* antipolar o-ZrO₂ (Pbca) with 12.5% of cation sites occupied by Al and 6.25% by W, cell and ions relaxed to zero stress, single Zr₂₆Al₄W₂O₆₄ SQS cell: HSE06 on r2SCAN+rVV10 geometries (remark: not checked against measurements) relative energy with respect to the monoclinic phase 123.7 meV per formula unit
* tetragonal P42/nmc ZrO₂ with Al and V substituting 6.25% and 6.25% of the cations, respectively, cell and ions relaxed to zero stress, single Zr₂₈Al₂V₂O₆₄ SQS cell: r2SCAN+rVV10 (remark: this method missed its lab check; the tetragonal cell is distorted, and is tetragonal only on average) relative energy with respect to the monoclinic phase -13.8 meV per formula unit
* Al/P co-doped orthorhombic Pbcn HfO₂ with 9.38% Al and 9.38% P on the cation sites, cell and ions relaxed to zero stress, single Hf₂₆Al₃P₃O₆₄ SQS cell: HSE06 on r2SCAN+rVV10 geometries (remark: not checked against measurements) relative energy with respect to the monoclinic phase 124.4 meV per formula unit